Compound  Case  Method  Remark  ⁷¹Ga NMR quadrupolar coupling parameter C_Q [MHz]
a-InGaZnO (In:Ga:Zn = 1:4:1)  Ga atom (bonded to 4 O and 1 H; to 5 O without the defect; 1.77 Å from the defect) at an O vacancy holding two H (charge 0; as two H on metals; the missing O was bonded to 1 In, 1 Ga and 1 Zn; nearest metals Zn at 2.1 Å, Ga at 2.2 Å, In at 2.6 Å, Ga at 2.8 Å and Zn at 3.1 Å)  HSE06 on r2SCAN geometries  such values missed their lab check; a learned potential made the glass  11.2
amorphous Ga-Zn-O with Ga:Zn = 1:5  Ga atom (bonded to 4 O; to 5 O without the defect; 3.33 Å from the defect) at interstitial H (charge -1; as a hydroxyl; nearest metals Zn at 2.5 Å, Zn at 2.6 Å, Zn at 2.7 Å, Zn at 2.8 Å and Zn at 2.9 Å)  HSE06 on r2SCAN geometries  such values missed their lab check; a learned potential made the glass; metals trap two of the electrons, and in HSE06 such forms are almost never as stable as charge +1; includes a lasting rearrangement of the glass  20.4